Computed values

Compound	Symmetry	System	Functional	Lowest zone-center optical phonon frequency (negative if imaginary) [cm⁻¹]
Al1 Ir4 Ni2 Pt1	R-3m	-	PET-OMat-S (machine-learned potential)	65.01
Nb5 S4	I4/m	-	GFN1-xTB (tight binding)	65.43
Mn1 Si1 Y1	P4/nmm	-	PET-OMat-S (machine-learned potential)	129.1
Ag1 Bi1 Cl4	C2/m	-	vdW-DF-C09	22.53
Cd1 Ge1 Na2	F-43m	-	GGA-PBE	98.75
strontium hafnium selenide	Pm-3m	-	GGA-PBE	-61.84
LiTaO3	R-3c	-0.75% uniaxial strain along [1-100]	GGA-PBEsol	-166.9
tetragonal rutile tin(IV) oxide	-	-	GGA-PBEsol	102.1
Hf1 S1 Si1	P4/nmm	-	r2SCAN+rVV10	104.5
SiGe	P-3m1	-1.5% uniaxial strain along [0001]	DFT-LDA	62.43
BaCa2PbS	P4/mmm	-	GGA-PBE	-55.13
wurtzite indium mononitride	P6<sub>3</sub>mc	-	DFT-LDA	78.24
Al3 Co1	P4/mmm	-	DFT-LDA	94.67
O6 Pb2 Sn1 Ti1	Pmm2	-	SevenNet-l3i5+D3(BJ) (machine-learned potential)	-59.17
C1 O2 Sn2	-	2D sheet, under an in-plane biaxial strain of +6%	GGA-PBEsol	114.8
Cs1 Ga1 Se1 Te1	Fmmm	-	PET-OMAD-S (machine-learned potential)	33.79